anti-CdCl2-type Cs2O (space group R-3m), at 1.5 GPa
functional: DFT-PBEsol
elastic modulus C13: 15.49 GPa
elastic modulus C33: 25.98 GPa
elastic modulus C44: 7.13 GPa
ν_H: 0.332
polycrystalline longitudinal sound velocity: 2.437 km/s
aggregate shear-wave velocity V_S: 1.222 km/s

ordered AlAs0.5Sb0.5 (space group P-4m2)
functional: DFT-PBE
elastic modulus C13: 42.60 GPa
elastic modulus C33: 90.21 GPa
elastic modulus C44: 44.03 GPa
ν_H: 0.253
estimated Vickers hardness (empirical correlation): 5.196 GPa
polycrystalline longitudinal sound velocity: 5.211 km/s